compound  symmetry  case  method  remark  result
Ag  Fm-3m  Ga-In pair (Ga on Ag's site and In on Ag's site), 108-site supercell  RPBE on rescaled r²SCAN geometries  the same calculation in r2SCAN missed its lab check on indium's pairs in Cu and Ag  Eb of the most stable configuration found (Eb > 0 for attraction) 0.015 eV
amorphous InGaZnO4 of low density (4.75 g/cm³)  -  O atom (bonded to 1 In, 1 Ga and 1 Zn; 3.19 Å from the defect) at an O vacancy holding one H (charge +1; as H on metal; the missing O was bonded to 1 Ga and 3 Zn; nearest metals Ga at 1.7 Å, Zn at 2.0 Å, Zn at 2.3 Å, Zn at 2.6 Å and Ga at 3.8 Å)  DFT (r2SCAN)  not checked against measurements; a learned potential made the glass; without the cell's charged background, about 0.2 eV higher per unit of positive charge; with the core hole its sign may differ  initial-state oxygen 1s core-electron binding energy minus its mean value in the film without defects 0.36 eV; initial-state ΔBE(O 1s) vs. the same atom without the defect 0.22 eV
α-AlF3(01-12) at its fivefold site  -  reaction Al* + 3 F* + Hhfac(g) → Al vacancy + AlF2(hfac)(g) + HF(g) at a top Al atom (originally bonded to 5 F), 1.92 nm² cell  RPBE//r²SCAN+rVV10  r2SCAN+rVV10 missed its lab check on which materials etch  overall reaction energy per removed atom 2.58 eV
Lu-substituted ZnO (P63mc, Zn-site dopant fraction 6.25%, dopant concentration 2.6×10²¹ cm⁻³)  -  neutral dopants in a periodic supercell, undoped r2SCAN lattice parameters, without SOC  HSE06 on r²SCAN geometries  not checked against measurements  band velocity at the Fermi surface normalized to the undoped band's (corrected for the dopant array's band folding) 1.03; unfolded spectral weight at the Fermi wave vector kF 97 %; relative Lu weight in the band's Fermi-surface states 3.4 %; projected weight of the undoped band on the atom to be replaced, at the Fermi surface 2.7 %
gas-phase reaction RhCp(C2H4)2 → RhCp(C2H4) + C2H4  -  -  PBE0-D3(BJ)  not checked against measurements  BDE_298 171.8 kJ mol⁻¹; entropy of reaction at 298 K and 1 bar 159 J/(mol K)
a-C:H with a hydrogen content of 36 at.% (simulation cell C96H54)  -  one H2O molecule, guest stationary in the most stable position of one cell, its centre 2.38 Å from the nearest atom of the empty glass, nearest guest–host pair H–H at 2.19 Å  r²SCAN+rVV10  the glass is a bond-switching model; for the intact gas, which may also react with the glass  atoms-in-molecules (AIM) net molecular charge -0.04 e; longest intramolecular bond length 0.976 angstrom; largest shift in position of a host atom 0.08 angstrom; deformation energy of the glass 0.01 eV
BH* → B* + H* on Ni(111)  -  -  r²SCAN+rVV10//rev-vdW-DF2  not checked against measurements  energy of reaction with all species adsorbed separately 0.30 eV
Be-doped polar orthorhombic HfO2 (Pca2₁) with Be on 6.25% of cation sites and charge-compensating vacancies on 3.12% of O sites  -  zero pressure, one Hf30Be2O62 SQS  hybrid DFT (HSE06)  not checked against measurements  lattice parameter a 5.228 angstrom; b lattice parameter 5.045 angstrom; c 5.065 angstrom
amorphous Ga-Zn-O with Ga:Zn = 2:1  -  O atom (neighbours Ga at 1.88 Å (which has 4 O), Ga at 1.91 Å (4 O), Ga at 1.93 Å (3 O); 2.57 Å from the defect) at an O vacancy (charge +1; the missing O was bonded to 2 Ga and 1 Zn; nearest metals Zn at 1.9 Å, Ga at 1.9 Å, Ga at 2.5 Å, Ga at 3.1 Å and Ga at 3.2 Å)  HSE06 on r²SCAN geometries  a learned potential made the glass; this form is never the stable one in HSE06  s-orbital spin population in the atom's PAW sphere 0.013 electrons; p contribution to the atom's net spin in its projector augmented-wave (PAW) sphere 0.062 electrons
AlH(Me-amd) adsorbed on Al/Sc-terminated Al3Sc(111)  -  Me-amd: N,N'-dimethylacetamidinate  rev-vdW-DF2  -  net Bader charge of the adsorbate -0.10 e; ΔΦ upon adsorption (1 adsorbate per 1.16 nm²) -1.02 eV; top harmonic vibrational frequency of the adsorbed species 3052 cm⁻¹
isolated Ru adatom on the single-layer Ta0.75Ru0.25/Ta(110) surface alloy  -  -  transition-state theory on RPBE with r²SCAN+rVV10's prefactor  not checked against measurements; the added element's arrangement is assumed  Γ_hop per path in the easiest direction at 25 °C 0.44 s⁻¹; Γ_hop per path in the easiest direction at 100 °C 150 s⁻¹; Γ_hop per path in the easiest direction at 250 °C 120000 s⁻¹; Γ_hop per path in the easiest direction at 400 °C 4.6e+06 s⁻¹
gas-phase dissociative electron attachment e⁻ + MoCl5(SMe) → MoCl5 + SMe⁻  -  -  ωB97M-V//ωB97X-D3(BJ)  not checked against measurements; spin-contaminated  Eth (thermochemical, 0 K) -1.08 eV
Al3Zr4  P6/mmm, hexagonal  point defect v_Al  DFT-PBEsol  the same calculation in r2SCAN missed its lab check on diffusion in compounds  in-plane migration energy Em (⊥ c) 1.04 eV; activation enthalpy of diffusion perpendicular to c, ΔHf + ΔHm, at stoichiometry and 300 °C 3.09 eV
amorphous Si3N4 surface with 4.3 NH2 nm⁻² and 4.3 NH nm⁻²  -  reaction [C5H7O2]* + Mo(NtBu)2(NMe2)2 → NMe2* + [C5H7O2]Mo(NtBu)2(NMe2) (Mo(NtBu)2(NMe2)2 = bis(tert-butylimido)bis(dimethylamido)molybdenum) at a full inhibitor layer of acetylacetone (enol) (bound by Hacac + NH2* → C5H7O2* + NH3; 3.4 per nm²), less one molecule per cell,, surface cell area 1.16 nm², p = 10 Pa  transition-state theory on r²SCAN+rVV10  not checked against measurements; crowded by its periodic images; from a constrained structure, not a true saddle; its edge-sharing tetrahedra may be unusually reactive; one patch of a glass that a learned potential made; the final products' energy is unknown; the slab has a lower form; with estimated vibrations  log10 of the net turnover frequency in s⁻¹ at 150 °C, neglecting competing reactions -48.5; log10 of the net turnover frequency in s⁻¹ at 250 °C, neglecting competing reactions -40.3; log10 of the net turnover frequency in s⁻¹ at 350 °C, neglecting competing reactions -34.6
corundum (Al2O3)  -  point defect Fe_i, charge 0, spin 1, about S6 symmetry, nucleus: Al with 6 O at 1.85 to 1.98 Å, 2.79 Å from the atom with the most spin, mean of 6 alike  r²SCAN on HSE06 geometries  the isotropic part lacks core polarization  ²⁷Al isotropic hyperfine coupling constant -1.18 MHz; ²⁷Al anisotropic hyperfine constant b (A∥ = a + 2b) 0.86 MHz
the gas-phase dissociative electron attachment e⁻ + H2CS → CH2⁻ + S  -  -  PBE0-D3(BJ)//ωB97X-D3(BJ)  not checked against measurements  Eth (thermochemical, 0 K) 4.92 eV